{"compound": "CuAu-I ordered InGaAs2", "space_group": "P-4m2", "system": "Si on In's site next to a vacancy of In, In and Ga in alternate (001) planes (the real alloy is mostly random), charge -2, Cs symmetry, local vibrational mode: the 3rd highest of 3", "method": "PBEsol at r2SCAN's lattice", "harmonic vibrational frequency (64-site supercell, single k-point) [cm⁻¹]": 328}
{"compound": "diamond-cubic Ge", "system": "complex of substitutional S and interstitial O (S_Ge–O_i), at the measured lattice, charge +2, Cs symmetry, local vibrational mode: the highest of 3, an asymmetric Ge-O-Ge stretch", "method": "GGA-PBEsol", "harmonic vibrational frequency (64-site supercell, single k-point) [cm⁻¹]": 810}
{"compound": "α-quartz SiO2(0001) with 9.7 geminal silanols per nm²", "system": "band of the bend of OH bonded to Si (mixed with the symmetric Si-O stretch of OH bonded to Si; the lower in wavenumber of 2 such; one mode per cell) at the reacting site after the step O-H* + HfCl4 → O-HfCl3* + HCl, simulation cell of 1.4 nm²", "method": "GGA-PBEsol", "remark": "such values missed their lab check in r2SCAN+rVV10; the product may have lower forms; less sure, as it couples to atoms that were held", "harmonic frequency [cm⁻¹]": 851}
{"compound": "(0001) face of beta-Si3N4 carrying 6.0 OH sites and 6.0 NH sites per nm²", "system": "band of the antisymmetric C-H stretch of CH3 bonded to N (the lower in wavenumber of 2 such; 9 modes per cell) at the reacting site after the step O-H* + Hf(NMe2)4 → O-Hf(NMe2)3* + HNMe2, simulation cell of 1.5 nm²", "method": "GGA-PBEsol", "remark": "such values missed their lab check in r2SCAN+rVV10; the product may have lower forms", "ω_harm (intensity-weighted mean) [cm⁻¹]": 2936}
{"compound": "4H-SiC", "space_group": "P63mc", "system": "S on C's site next to interstitial N, 4H polytype, charge +1, C1 symmetry, local vibrational mode: the 2nd highest of 2 found about its light atoms", "method": "HSE06 at r2SCAN's lattice", "remark": "may lie within the host's longitudinal optical band", "harmonic vibrational frequency [cm⁻¹]": 995}
{"compound": "clean Ru(0001)", "system": "band of the Al-C stretch of CH3 bonded to Al (one mode per cell) at the reacting site before the step AlMe2* → AlMe* + Me* (earlier: AlMe3 monomer dissociates at its bond to Me), simulation cell of 1.0 nm²", "method": "rev-vdW-DF2", "remark": "such values missed their lab check in r2SCAN+rVV10; one Me had left the Al atom beforehand, which the equation doesn't show; other bonds also changed, which the equation doesn't show", "harmonic frequency [cm⁻¹]": 640}
{"compound": "zincite (ZnO)", "system": "complex of a Mg substitutional on Zn and a Si substitutional on Zn (Mg_Zn–Si_Zn), charge +2, Cs symmetry, local vibrational mode: the 9th highest of 9 found about its light atoms, in a phonon gap", "method": "r²SCAN", "remark": "its lab check passed, but had no case like this; further local modes may be missing", "harmonic vibrational frequency [cm⁻¹]": 292, "harmonic frequency with ²⁶Mg replacing ²⁴Mg at the defect's Mg site [cm⁻¹]": 290}
{"compound": "H:Si0.5Ge0.5(100)-2×1 with both atoms of every dimer singly H-terminated", "system": "band of the antisymmetric C-H stretch of CH2 bonded to C and N (one mode per cell) at the reacting site after the step Si-H* + Hf(NEtMe)4 → Si-Hf(NEtMe)3* + HNEtMe, simulation cell of 1.2 nm²", "method": "r2SCAN+rVV10", "remark": "one random arrangement of the alloy; the product may have lower forms", "harmonic frequency [cm⁻¹]": 2939, "Morse estimate of the anharmonic vibrational wave number [cm⁻¹]": 2804, "harmonic freq. (deuterated, H → D) [cm⁻¹]": 2180}
{"compound": "HfO2", "space_group": "Pca21", "system": "Ti on Hf's site next to interstitial H, charge -3, C1 symmetry, local vibrational mode: the 2nd highest of 3", "method": "HSE06 at r2SCAN's lattice", "harmonic vibrational frequency [cm⁻¹]": 1407}
{"compound": "bare GaN(10-10)", "system": "band of the symmetric Si-C stretch of CH3 bonded to Si (one mode per cell) at the reacting site after the step SiMe3(NMe2) → SiMe3* + NMe2*, 1.0 nm² cell", "method": "rev-vdW-DF2", "remark": "the product may have lower forms", "harmonic frequency [cm⁻¹]": 601}
{"compound": "amorphous InGaZnO4 with 6.9 OH per nm²", "system": "band of the Si-O stretch of O bonded to Ga and Si (mixed with the Ga-O stretch of O bonded to Ga and Si; one mode per cell) at the reacting site after the step O-H* + SiH3(NiPr2) → O-SiH3* + HNiPr2, 1.2 nm² cell", "method": "r2SCAN+rVV10", "remark": "such values missed their lab check in r2SCAN+rVV10; one small patch, and a learned potential made the glass; the product may have lower forms", "harmonic frequency [cm⁻¹]": 1019, "harmonic freq. (deuterated, H → D) [cm⁻¹]": 1008}
{"compound": "B1 MgO", "system": "complex of a N substitutional on O and a Na substitutional on Mg (N_O–Na_Mg), charge +4, Cs symmetry, local vibrational mode: the 3rd highest of 3", "method": "r²SCAN", "remark": "its lab check passed, but had no case like this", "harmonic vibrational frequency [cm⁻¹]": 779, "harmonic vibrational frequency with the defect's ¹⁴N replaced by ¹⁵N [cm⁻¹]": 765}
{"compound": "hexagonal La2O3(0001) hydroxylated to 10.0 OH groups per nm²", "system": "band of the Hf-O stretch of O bonded to Hf and three La (mixed with the La-O stretch of O bonded to Hf and three La; one mode per cell) at the reacting site before the step O-H* + O-HfCl3* → (O)2HfCl2* + HCl (earlier: HfCl4 binds at O-H and loses Cl as HCl), simulation cell of 1.2 nm²", "method": "GGA-PBEsol", "remark": "such values missed their lab check in r2SCAN+rVV10; one of several forms of this termination", "harmonic frequency [cm⁻¹]": 637}
{"compound": "otherwise hydrogen-terminated Si(110) surface", "system": "band of the Ge-Si stretch of SiH bonded to two Cl and Ge (one mode per cell) at the reacting site after the step SiHCl3(g) → SiHCl2* + Cl* (at two bonded surface atoms (bare Ge and bare Ge)), simulation cell of 1.3 nm²", "method": "rev-vdW-DF2", "remark": "the product may have lower forms", "harmonic frequency [cm⁻¹]": 316}
{"compound": "clean Mo(110)", "system": "gain peak (mostly the Si-H stretch of SiH bonded to three Mo) in the infrared difference spectrum (after less before, reacting groups only, field normal to the surface, 20 cm-1 line width) of the step SiH4 → SiH3* + H*, simulation cell of 1.1 nm²", "method": "r2SCAN+rVV10", "remark": "such values missed their lab check in r2SCAN+rVV10; the product may have lower forms", "harmonic frequency [cm⁻¹]": 2198}
{"compound": "hydroxylated monoclinic ZrO2(001) slab carrying 7.5 bridging OH groups per square nanometer", "system": "band of the O-H stretch of hydrogen-bonded OH bonded to two Zr (4 modes per cell), simulation cell of 1.1 nm²", "method": "rev-vdW-DF2", "remark": "such values missed their lab check in r2SCAN+rVV10", "ω_harm (intensity-weighted mean) [cm⁻¹]": 3367}
{"compound": "cubic Y2O3", "space_group": "Ia-3", "system": "interstitial H next to interstitial O, charge -1, C1 symmetry, local vibrational mode: the 4th highest of 5", "method": "r²SCAN", "remark": "its lab check passed, but had no case like this; may lie within the host's longitudinal optical band", "harmonic vibrational frequency [cm⁻¹]": 639, "ω_harm (¹⁶O→¹⁸O at defect O) [cm⁻¹]": 636, "harmonic wavenumber ν̃ with oxygen-18 substituted for one oxygen-16 atom at a distance of 2.44 Å from the defect's oxygen [cm⁻¹]": 627}
{"compound": "α-quartz GeO2", "system": "complex of a Si substitutional on Ge and a Si substitutional on Ge (Si_Ge–Si_Ge), charge 0, C1 symmetry, local vibrational mode: the 10th highest of 16, in a phonon gap", "method": "r²SCAN", "remark": "its lab check passed, but had no case like this", "harmonic vibrational frequency [cm⁻¹]": 653, "harmonic vibrational wavenumber with ³⁰Si substituted for ²⁸Si at both Si atoms of the defect [cm⁻¹]": 645}
{"compound": "c-BAs", "system": "complex of As on the B site and interstitial H (As_B–H_i), charge -1, C3v symmetry, local vibrational mode: the highest of 2, mainly a stretch of As-H", "method": "PBEsol at r2SCAN's lattice", "harmonic vibrational frequency (64-site supercell, single k-point) [cm⁻¹]": 1658}
{"compound": "zinc-blende GaAs", "space_group": "F-43m", "system": "complex of As on the Ga site and a B substitutional on Ga (As_Ga–B_Ga), charge +2, Cs symmetry, local vibrational mode: the 3rd highest of 3", "method": "RPBE at r2SCAN's lattice", "harmonic vibrational frequency (64-site supercell, single k-point) [cm⁻¹]": 453}
{"compound": "surface-hydroxylated α-Al2O3(0001) with bridge-bonded OH at an areal density of 15.3 nm⁻²", "system": "band of the rock of CH3 bonded to N (the 3rd highest in wavenumber of 3 such; 2 modes per cell) at the reacting site before the step O-H* + O-SiMe2(NMe2)* → (O)2SiMe2* + HNMe2 (earlier: SiMe2(NMe2)2 binds at O-H and loses NMe2 as HNMe2), simulation cell of 1.4 nm²", "method": "GGA-PBEsol", "remark": "such values missed their lab check in r2SCAN+rVV10", "ω_harm (intensity-weighted mean) [cm⁻¹]": 1054}
{"compound": "zinc-blende InP", "space_group": "F-43m", "system": "vacancy of P next to interstitial H, charge 0, C2v symmetry, local vibrational mode: the 3rd highest of 3, a bend or wag of H across its bonds to In and In", "method": "RPBE at r2SCAN's lattice", "remark": "the cell may be too small; may depend on the cell's size and k-points", "harmonic vibrational frequency [cm⁻¹]": 552}
{"compound": "clean Ir(111)", "system": "band of the umbrella of CH3 bonded to Ir (one mode per cell) at the reacting site before the step Me* → CH2* + H* (earlier: Me is adsorbed alone), simulation cell of 1.0 nm²", "method": "GGA-PBEsol", "remark": "such values missed their lab check in r2SCAN+rVV10", "harmonic frequency [cm⁻¹]": 1147}